Computed values

Formula, Symmetry, Theory, Remark, Result
PbSe2, I4/mcm, HSE06, -, calculated energy gap 0.13 eV
ZnCuP₂O₇, P1̄, r²SCAN shifted to the HSE06 gap, -, lowest photon energy with direct absorption coefficient α_dir ≥ 1 μm⁻¹ 4.23 eV; calculated absorption onset energy minus bandgap 0.06 eV; lowest photon energy with direct absorption coefficient α_dir ≥ 10 μm⁻¹ 4.35 eV; optical absorption coefficient for vertical transitions at a wavelength of 589 nm 0.00 per μm; η_max of an ideal 0.5 μm thick solar cell (direct transitions only) 0.0 %
UCoTlSe₃, Cmcm, r²SCAN+rVV10, -, c-axis hole effective mass 3.1 m_0; hole effective mass along a 5.1 m_0; effective mass of holes in the b direction 6.8 m_0
CuFeSc₂, P4/mmm, r2SCAN, -, principal component of the electric field gradient at the copper site -2.20 ×10²¹ V/m²; EFG asymmetry parameter η at the Cu site 0.00; abs(C_Q) for Cu 11.7 MHz; maximum copper nuclear quadrupole resonance (NQR) frequency 5.86 MHz
CsBiCuBr6, P1, r²SCAN+U+rVV10, -, abs(C_Q) for Bi 130 MHz; maximum bismuth nuclear quadrupole resonance (NQR) frequency 20.1 MHz; principal component of the electric field gradient at the copper site -13.8 ×10²¹ V/m²; EFG asymmetry parameter η at the Cu site 0.33; abs(C_Q) for Cu 73.5 MHz; maximum copper nuclear quadrupole resonance (NQR) frequency 37.4 MHz
Pb2MnNpO6, P21/c, r²SCAN+U, -, on-site magnetic moment m_Mn 4.10 Bohr magnetons; on-site magnetic moment m_Np 1.37 Bohr magnetons
Sn₃Nb₂Zr₃, P6₃/mcm, r2SCAN, -, closest Nb–Nb contact distance 2.81 Å; first-neighbor distance r(Zr–Sn) 2.90 Å
Na3Ca2NbO6, Fddd, r2SCAN, -, principal component of the electric field gradient at the calcium site 2.85 ×10²¹ V/m²; EFG asymmetry parameter η at the Ca site 0.18; abs(C_Q) for Ca 2.81 MHz; maximum calcium nuclear quadrupole resonance (NQR) frequency 0.601 MHz; principal component of the electric field gradient at the niobium site -1.55 ×10²¹ V/m²; EFG asymmetry parameter η at the Nb site 0.57
K2(OH)Br, P21/m, r2SCAN, -, second-order elastic constant C11 29.1 GPa; second-order elastic constant C12 8.8 GPa; second-order elastic constant C13 10.2 GPa; second-order elastic constant C22 39.8 GPa; second-order elastic constant C23 16.5 GPa; second-order elastic constant C33 33.6 GPa
InI₂Br, P1, HSE06, -, calculated E_g (direct) 2.74 eV; calculated band gap with SOC 2.29 eV; calculated SOC-corrected minimum direct gap 2.41 eV
K2ThTe3O12, Pnma, r2SCAN, -, calculated E_g (direct) 2.62 eV; calculated band gap with SOC 2.62 eV
Y3MgPt8, R3m, r2SCAN, -, wavelength of the reflectance dip 670 nm; reflectance at the dip 50 %
Pd₅Y₄Ca, P4/mmm, r2SCAN, -, V/N 21.5 Å3/atom
NbZr, P4/nmm, r2SCAN, -, electronic DOS at the Fermi energy 1.38 per eV per atom
CsPmCr2O8, P-3m1, HSE06, 4f levels left out, calculated E_g (direct) 4.07 eV
Tl2ThTeO6, Fm-3m, r2SCAN, -, per-atom electron population of the occupied O(2p) states 4.9; O 2p-band center vs. VBM (occupied states) -2.77 eV
ThK₄O₄, C2/m, r2SCAN, -, first-neighbor distance r(Th–O) 2.29 Å; first-neighbor distance r(K–O) 2.58 Å
PtEu₂BaO₅, P4̄b2, HSE06, -, calculated E_g (direct) 1.67 eV
YO, Fddd, r2SCAN, -, second-order elastic constant C44 35.1 GPa; second-order elastic constant C55 45.8 GPa; second-order elastic constant C66 54.4 GPa
Sn₂LaCa₃, Pmc2₁, r2SCAN, -, mean local plus induced spin moment per La atom 0.97 Bohr magnetons
Zn₄Au₂Rh, I4/mmm, r2SCAN, -, calculated band gap with SOC 0.00 eV
AuCa₂Sb, P4/mmm, r²SCAN+rVV10, -, maximum ρλ over the transport axes 68.8 ×10⁻¹⁶ Ω m²
Hf₃Mg₅, P4/mmm, r2SCAN, -, closest Hf–Hf contact distance 3.11 Å; closest Mg–Mg contact distance 3.11 Å
Ir₂RhMn, P4/mmm, r2SCAN, -, formation enthalpy -0.23 eV/atom